Simulation summary

| Compound | Symmetry | Functional | Mean interatomic distance between potassium and its 8 nearest neighbouring atoms [angstrom] | Mean interatomic distance between rubidium and its 8 nearest neighbouring atoms [angstrom] |
|---|---|---|---|---|
| Zn$_{2}$Rb$_{3}$KSe$_{4}$ | Cm | HSE06 | 3.489 | 3.535 |